Q: What does HSE06 give for Lu on the Hf site next to Si on the Hf site in baddeleyite-type HfO2 (charge 0, spin 1/2, about C1 symmetry, nucleus: O with 3 Hf at 2.05 to 2.12 Å, 2.72 Å from the atom with the most spin) (remark: a lower, rearranged state exists)?
A: The isotropic hyperfine interaction with the oxygen-17 nucleus is -3.59 MHz, the anisotropic part b of the ¹⁷O hyperfine interaction (A∥ = a_iso + 2b) is -2.74 MHz, the ¹⁷O C_Q is -0.74 MHz, the quadrupole asymmetry parameter is 0.71, the spin density integrated over the atom's Voronoi cell is 0.015 electrons and the s contribution to the site's PAW-sphere spin magnetisation is 0.001 electrons.

Q: What does PBEsol give for the band of the Si-O stretch of OH bonded to Si (mixed with the motion of the slab's own bonds; the higher in wavenumber of 2 such; one mode per cell) at the reacting site after the step O-HfCl3* + iPrOH → O-HfCl2(OiPr)* + HCl (earlier: HfCl4 binds at O-H and loses Cl as HCl) on OH-terminated α-cristobalite SiO2(101) with 4.9 single Si-OH groups per nm² (A_cell = 1.6 nm²) (remark: not checked against measurements; another conformer than in r2SCAN+rVV10; the product may have lower forms; rough, from few k-points)?
A: The sum of the two in-plane components of the infrared intensity per cell is 110 km/mol.